Compound	Case	Theory	Remark	Energy of the final state relative to the initial state [eV]
dangling bond of O3≡Si• type near the Si(110)/SiO2 interface	4.3 Å into the amorphous SiO2 from interface 2, total charge 0, reaction: Si-H + H′2 → Si-H′ + HH′	HISS	one path at one site in one model; the same calculation in HSE06 missed its lab check	-0.09
Ge dangling bond, two Ge and one Si backbonds, near the SiO2/Si0.25Ge0.75(001) interface with relaxed Si0.25Ge0.75	0.5 Å into the Si0.25Ge0.75 from interface 2, total charge 0, reaction: Ge• + HCl → Ge-Cl + H	r2SCAN+rVV10	one path at one site in one model; the released atom ends up bonded, not free; the reactants have a lower arrangement; not checked against measurements	-0.83